[ωB97M-V/SMD//B3LYP-D4 with no outer waters] [Al(C10H13N2O8)(H2O)]⁰(aq), octahedral, singlet, ligand bound by 2 amine N and 3 carboxyl O, protonated at carboxyl O; ligand, in any protonation state: ethylenediaminetetraacetate: intrinsic atomic orbital charge on Al = 1.38 e, intrinsic atomic orbital charge on the ethylenediaminetetraacetate ligand = -1.53 e, intrinsic atomic orbital charge on the water ligand = 0.14 e, intrinsic atomic orbital charge on the most positive H = 0.443 e